First-principles data

Sr6ZrO8 (Fm-3m), (210) surface, top layer O, then Sr4O2, from the bulk band edges by HSE → E_vac − E_VBM 4.83 eV
CsMnF4 (P4/n), (001) surface, top layer a half-occupied layer of Cs, then Cs, from the bulk band edges by HSE → E_vac − E_VBM 5.85 eV